First-principles data

crystal  space group  method  mean interatomic distance between gold and its 3 nearest neighbouring atoms [Å]
orthorhombic Ba4Cu3AuAs4  Imm2, #44  r2SCAN  2.619